rutile-type TiO<sub>2</sub> ((110)-oriented film under -3% biaxial strain, space group C2/m, axes of the ideal rutile cell with a ≤ b, single domain, 0 K, constant strain) was studied in LDA (remark: the same calculation in r2SCAN+rVV10 missed its lab check; functionals give different space groups; undoped rutile TiO2 comes out much too soft), where its permittivity between fields of ±1 MV/cm (normal to the film) equals 80.8, its polarization induced by 1 MV/cm (normal to the film) equals 7.07 μC/cm² and its energy density stored at 1 MV/cm (normal to the film) equals 3.62 J/cm³. Within ωB97M-V/SMD//B3LYP-D4, the aqueous cleavage of the Ge-Ge bond of GeH2(GeH3)-GeH3 (a cluster model of germanium) by HF with H3O⁺ (microsolvated by 3 additional H2O, c(preassociated etchant) = 1 mol/L, direct path without an adduct) (remark: this method missed its lab check; ωB97M-V's barriers for Ge and SiGe are far above those from measured etch rates) is found to have a Gibbs energy barrier at 25 °C (largest rise from the reactants or any minimum reached first) of 175.6 kJ/mol and a log10 of the Eyring rate per bond in s⁻¹ (25 °C, 1 mol/L of preassociated etchant) of -18.0. the gas-phase ion-pair formation e⁻ + triaz → (CH3)2CHNNNC(CH3)2⁺ + H⁻ + e⁻ (parent molecule: the neutral radical of the 1,3-diisopropyltriazenido ligand) was studied in ωB97M-V//ωB97X-D3(BJ) (remark: not checked against measurements), where its thermochemical threshold energy at 0 K equals 8.52 eV. Within harmonic transition-state theory on RPBE//rev-vdW-DF2, the surface reaction CH<sub>2</sub>NH<sub>2</sub>_ads → CH<sub>2</sub>_ads + NH<sub>2</sub>_ads on Al<sub>3</sub>Ta(110), Al termination is found to have a log10 of the forward rate constant in s⁻¹ (200 °C) of -1.1, a log10 of the forward rate constant in s⁻¹ (300 °C) of 1.6, a log10 of the forward rate constant in s⁻¹ (400 °C) of 3.5 and a log10 of the backward rate constant in s⁻¹ (300 °C, per site at unit coverages) of -4.8. Within HSE06, a stack of monoclinic HfO2(010) between TiN(001) electrodes with 7.5 more O per nm² (interface number 2) (remark: one small model of the interface; this method failed its lab check on electron barriers) is found to have a hole barrier from the Fermi level to the oxide's VBM of 3.45 eV. Within RPBE, Mo_Si-V_Si pair in pentamolybdenum trisilicide (I4/mcm) (remark: the same calculation in r2SCAN missed its lab check on diffusion in compounds) is found to have a migration barrier (along c) of 3.46 eV, an activation energy of diffusion, formation plus migration (along c, stoichiometric crystal at 300 °C) of 5.74 eV and a migration barrier counted from the lowest metastable state on its path (along c) of 2.82 eV. the reaction SiFI3* → SiI3* + F* on Ru/Si-terminated CsCl-type RuSi(110) was studied in rev-vdW-DF2 (remark: this method missed its lab check; only an estimate, as no saddle converged; further bonds break past the saddle), where its activation barrier from the adsorbed reactant equals 0.38 eV and its energy of the transition state relative to the gas-phase reactant equals -0.75 eV. the gas-phase reaction SiMe2 → SiMe + Me was studied in PBE0-D3(BJ), where its Si-C distance to the leaving ligand in the reactant equals 1.896 Å, its total Wiberg-Mayer bond order to the leaving ligand equals 0.97, its relaxed force constant of the bond that breaks equals 244 N/m, its Bader charge on the leaving ligand in the reactant equals -0.71 e and its electronic dissociation energy to unrelaxed fragments equals 352 kJ/mol. An N atom (in C6H17HfN2Se; bonded to 2 C and Hf; one of 2 alike) of the adsorbed product of the step O-Hf(NEtMe)3* + H2Se → O-Hf(NEtMe)2(SeH)* + HNEtMe (earlier: Hf(NEtMe)4 binds at O-H and loses NEtMe as HNEtMe) on α-cristobalite SiO2(101) with 4.9 single silanols per nm² (coverage 0.61 per nm²) was studied in r2SCAN+rVV10 (remark: the product may have lower forms), where its shortest bond length N-C equals 1.45 Å, its longest bond length N-C equals 1.46 Å, its bond length N-Hf equals 2.01 Å and its height above the adsorbate-free surface's top heavy atom equals 2.6 Å. cubic rocksalt (B1) Al<sub>0.67</sub>Sc<sub>0.33</sub>N with 8.33% gallium substitution on the cation sublattice (zero pressure, one Al<sub>28</sub>Sc<sub>16</sub>Ga<sub>4</sub>N<sub>48</sub> SQS) was studied in LDA, where its lattice constant a equals 4.189 Å. the reaction SiClI3* → SiClI2* + I* on Si-terminated MnP-type RhSi(011) (axes b < a < c) was studied in RPBE//rev-vdW-DF2 (remark: a reactant or product has no intact minimum; further bonds break past the saddle; the reactant is unbound in this method, so this means little; the top lies below the separated reactants or products), where its activation barrier from the adsorbed reactant equals -0.09 eV. aqueous-phase Ge–H bond breaking induced by HF<sub>2</sub>⁻ in the GeH(SiH<sub>3</sub>)(OH)–H cluster representing SiGe (microsolvated by 3 extra waters, 1 mol/L etchant, associative route) was studied in PBE0-D3(BJ)/SMD//B3LYP-D4 (remark: this method missed its lab check; ωB97M-V's barriers for Ge and SiGe are far above those from measured etch rates), where its Gibbs energy barrier at 25 °C (largest rise from the reactants or any minimum reached first) equals 113.9 kJ/mol and its log10 of the Eyring rate per bond in s⁻¹ (25 °C, 1 mol/L of etchant) equals -7.2.